Simulation summary

DFT-r2SCAN gives ZrTiPdCu in P4mm, No. 99 a volume of 16.4 Å³ per atom. DFT-r2SCAN gives LaCu2Al5 in Immm, No. 71 a volume of 17.5 Å³ per atom. r²SCAN+rVV10 gives Cs2Cu2AuBr6 in C2/m, No. 12 a volume of 31.2 Å³ per atom. DFT-r2SCAN predicts that Fe31Si12 in P321, No. 150 has a volume of 11.7 Å³ per atom. r²SCAN+rVV10 predicts that Cs3Ge2I4Cl3 in Imm2, No. 44 has a volume of 38.4 Å³ per atom. DFT-r2SCAN gives Ca2Pt4CuAs3 in P-4m2, No. 115 a volume of 18.6 Å³ per atom. DFT-r2SCAN gives YPtAg in P-1 a volume of 20.4 Å³ per atom. DFT-r2SCAN predicts that Pu4Sn3O4 in I4/mmm, No. 139 has a volume of 20.8 Å³ per atom. DFT-r2SCAN gives La8CoGa2 in C2/m a volume of 29.9 Å³ per atom. r²SCAN+U predicts that CeSBr3 in C2/m has a volume of 31.0 Å³ per atom. DFT-r2SCAN gives TiV2Ru in Immm a volume of 13.9 Å³ per atom. r²SCAN+rVV10 predicts that Rb3ScU2Se6 in C2/m has a volume of 30.4 Å³ per atom.